Ba2NaO6Ru(1 1 0) slab [Fm-3m], slab thickness = 8.7 Å
functional: r2SCAN
E_vac − EF: 4.82 eV

SrGa5 [P6/mmm], (11-20) surface, 6.8 Å film
functional: HSE06
calculated energy band gap: 0.00 eV

ordered HfSe1.25Te0.75 [Pm]
functional: N12-SX
calculated widest DOS gap near the Fermi level EF: 0.308 eV
calculated energy separation between the highest filled and lowest empty states: 0.308 eV

Te2W, Te-site Se in a sheet, 12.5% Se doping
functional: PBEsol
remark: doubtful
CBM depth below vacuum: 3.64 eV

Fe2Ga9La [P6/mmm], neutral Fe vacancy, supercell size: 24 atoms
functional: HSE06
D(E) averaged from about 0.4 eV below to about 0.4 eV above EF: 0.267 states/eV per atom

F4KMoNaO2(1 0 0) slab [P4/nmm], slab thickness = 12.0 Å
functional: PBEsol
remark: doubtful: the cells may differ in a second way, such as a distortion that only some of them made, so their differences needn't come from the stated change
calculated energy band gap: 2.97 eV

Be6NiO8 [Fm-3m]
functional: PBEsol
harmonic average of the effective mass of holes over crystal directions: 1.201 mₑ
VRH shear modulus G: 136.1 GPa
Young's modulus (Voigt–Reuss–Hill average): 338.2 GPa
stiffness matrix element C11: 307.1 GPa
stiffness matrix element C12: 174.7 GPa
stiffness matrix element C44: 219.6 GPa

NiTi [Pnma], (010) surface, 4.1 Å film
functional: r2SCAN
E_vac − EF: 4.32 eV

NiCu5Al4 [Cm], neutral Cu vacancy (next to 6 Al, 4 Cu and 2 Ni), 30-atom cell
functional: LDA
D(E) averaged from about 0.4 eV below to about 0.4 eV above EF: 0.333 states/eV per atom

PtS3SeTi [P3m1], S-site Sb (site 3 of 3), 1 of 12 replaced
functional: rVV10
D(E) averaged from about 0.4 eV below to about 0.4 eV above EF: 0.329 states/eV per atom

AlCaGa2Pd4(10-10) slab [R-3m], slab thickness = 6.2 Å
functional: PBEsol
D(E) averaged from about 0.2 eV below to about 0.2 eV above EF: 0.512 states/eV per atom

CN5Nb6 [P-6m2], N-site O (site 2 of 3), 1 of 20 replaced
functional: PBEsol
substitution energy E_sub: -1.27 eV

ordered Ba0.5Sr0.25Ca0.25O [P4/mmm]
functional: rSCAN
remark: doubtful
harmonic average of the effective mass of holes over crystal directions: 0.874 mₑ

CuLa3O6 [Cmc2_1], neutral La self-interstitial, 40-atom simulation cell, with respect to the elemental phases
functional: PBEsol
remark: doubtful
defect formation enthalpy ΔHf: -5.81 eV

IrPdRh [P-3m1], neutral Ir antisite on the Pd site, 54-atom simulation cell, with respect to the elemental phases
functional: r2SCAN+rVV10
defect formation enthalpy ΔHf: 0.40 eV

orthorhombic S3Sb2, Sb-site Be (5-fold site), 1 of 16 replaced
functional: rVV10
substitution energy E_sub: 0.25 eV

Mg5RhCu4 [P4/mmm], Li substituting for Mg (site 2 of 3), 1 in 20
functional: SevenNet-l3i5 (machine-learned potential)
substitution energy E_sub: 0.19 eV

BTe2Ti4 [I4/m]
functional: PBEsol
D(E) averaged from about 0.4 eV below to about 0.4 eV above EF: 0.858 states/eV per atom

BCoNi2(1 1 0) slab [Cmcm], slab thickness = 12.9 Å
functional: r2SCAN
net spin moment: 0.49 μB per atom

CsF4Sb(1 0 0) slab [C2], slab thickness = 15.1 Å
functional: HSE06
calculated energy band gap: 5.71 eV

A15 Mo3Sn, Mo-site La, 4.17% La doping
functional: SOGGA11
D(E) averaged from about 0.4 eV below to about 0.4 eV above EF: 0.597 states/eV per atom

B2F8V [C2/m], neutral interstitial Li atom, supercell size: 33 atoms
functional: BEEF-vdW
total spin magnetic moment of the cell: 10 Bohr magnetons
largest on-site spin moment: 3.066 Bohr magnetons

beta-MoGe2 [I4/mmm], Pb substituting for Mo, 1 in 9
functional: r2SCAN
D(E) averaged from about 0.4 eV below to about 0.4 eV above EF: 0.300 states/eV per atom

SrLa4Te5 [I4/mmm], neutral Sr interstitial, 30-atom cell
functional: N12
D(E) averaged from about 0.4 eV below to about 0.4 eV above EF: 0.988 states/eV per atom

Sr2Zn4In3Ge [C222], Pb substituting for In (4-fold site), 1 in 9
functional: r2SCAN
substitution energy E_sub: 0.20 eV

Nb3Te [Pm-3n], N substituting for Te, 1 in 8
functional: mBEEF
D(E) averaged from about 0.4 eV below to about 0.4 eV above EF: 0.538 states/eV per atom

INbO2 [Pnma], two-dimensional (2D) nanosheet, layer number N = 1
functional: rev-vdW-DF2
fraction of incident light absorbed by the unsupported film at 589 nm: 3.372 %
fraction of incident light absorbed by the unsupported film at 193 nm: 12.61 %

N4V3W3(1 1 0) slab [P4mm], slab thickness = 4.1 Å
functional: rev-vdW-DF2
remark: doubtful: it includes the strain energy of another functional's geometry
specific surface energy: 1.80 J/m^2

NiPtSb4 [P2/m]
functional: rVV10
D(E) averaged from about 0.2 eV below to about 0.2 eV above EF: 0.368 states/eV per atom

ilmenite-type GeO3Zn
functional: GW (G₀W₀@r2SCAN)
calculated widest DOS gap near the Fermi level EF: 4.823 eV
calculated energy separation between the highest filled and lowest empty states: 4.823 eV

GaMg6Zn [C2/m], neutral Mg antisite on the Zn site, 32-atom simulation cell, with respect to the elemental phases
functional: vdW-DF-cx
remark: doubtful: it includes the strain energy of another functional's geometry
defect formation enthalpy ΔHf: 0.09 eV

AlLiMoOs(1 1 0) slab [F-43m], slab thickness = 8.5 Å
functional: r2SCAN
average nearest-neighbor distance ⟨dNN⟩: 2.544 Å
slab thickness d between the centres of the outermost atoms: 8.414 Å
smallest interatomic separation: 2.469 Å